According to G0W0@HSE06 with spin-orbit coupling, Pb2CdAs2 [R-3m] (start: HSE06) has an energy margin of the topological classification (G0W0) of 0.30 eV and an E_inv (G0W0, negative for inverted bands) of -0.30 eV.
At the G0W0@HSE06 with spin-orbit coupling level, SnCdAs [R-3m] (start: HSE06) shows an energy margin of the topological classification (G0W0) of 0.14 eV.
According to G0W0@HSE06 with spin-orbit coupling, AgSbSe [Pnma] (start: HSE06) has an energy margin of the topological classification (G0W0) of 0.61 eV and an E_inv (G0W0, negative for inverted bands) of 0.61 eV.
At the G0W0@HSE06 with spin-orbit coupling level, GeBi2Po2Te2 [R-3m] (start: HSE06) shows an energy margin of the topological classification (G0W0) of 0.17 eV, an E_inv (G0W0, negative for inverted bands) of -0.22 eV and a lasting inversion energy E_inv at the G_0W_0 level of -0.17 eV.